Calculated properties

| Compound | Symmetry | System | Method | Remark | E_f [eV] |
|---|---|---|---|---|---|
| tetragonal B4 Ca2 Co1 Ru3 | No. 115 | neutral Co vacancy, Co-rich limit | r²SCAN | - | 2.7 |
| gamma-tellurium(IV) oxide | No. 19 | neutral O vacancy, Wyckoff position 4a at (0.17, 0.25, 0.22), O-rich limit | r²SCAN | - | 2.6 |
| SrCaPdO3 | C2/m | neutral Sr vacancy, Sr-rich | r²SCAN | - | 6.8 |
| Aurivillius-phase barium bismuth tantalate | No. 139 | neutral O vacancy, Wyck. 4d, frac. coords [0, 0.5, 0.25], O-rich regime | r²SCAN | Another defect let the crystal relax to a form that is 12 meV per atom lower, so the crystal is unstable at 0 K, and these numbers are for the undistorted form | 4.3 |